Computed values

compound & system & functional & remark & result \\
\hline
gaseous MnCp(CO)(OH2) & name: aqua(carbonyl)(cyclopentadienyl)manganese & ωB97X-D3(BJ) & a ground state's spin is unsure & Hirshfeld charge on the Mn atom 0.22 e; Hirshfeld charge on the cyclopentadienyl ligand -0.20 e; Hirshfeld charge on the carbonyl ligand -0.19 e; Hirshfeld charge on the aqua ligand 0.17 e; Hirshfeld spin population on the Mn atom 4.07; Hirshfeld spin population on the cyclopentadienyl ligand 0.20 \\
gaseous MnCp(CO)2(N2) & name: dicarbonyl(cyclopentadienyl)(dinitrogen)manganese & ωB97X-D3(BJ) & - & Hirshfeld charge on the Mn atom 0.03 e; Hirshfeld charge on the cyclopentadienyl ligand 0.06 e; Hirshfeld charge on each carbonyl ligand -0.05 e; Hirshfeld charge on the dinitrogen ligand 0.02 e \\
gaseous MnCp(CO)(PH3)⁺ & sextet, cation of: carbonyl(cyclopentadienyl)(phosphine)manganese & ωB97X-D3(BJ) & a ground state's spin is unsure & Hirshfeld charge on the Mn atom 0.37 e; Hirshfeld charge on the cyclopentadienyl ligand 0.04 e; Hirshfeld charge on the carbonyl ligand 0.21 e; Hirshfeld charge on the phosphine ligand 0.37 e; Hirshfeld spin population on the Mn atom 4.52; Hirshfeld spin population on the cyclopentadienyl ligand 0.31 \\